First-principles data

crystal, case, theory, shortest bond from adsorbate S to surface Ru [Å], shortest bond from adsorbate H to surface Ru [Å], "shortest hydrogen bond (S-H···O, from the adsorbate's H to the acceptor) [Å]", largest change in C-H bond length on adsorption [Å], largest change in S-C bond length on adsorption [Å]
"HexSH adsorbed on Ru(0001), with a quarter layer of O in hcp hollows (2×2)", "molecular adsorption, coverage 0.99 nm⁻²", r2SCAN+rVV10, 2.40, 2.04, 2.21, 0.030, 0.011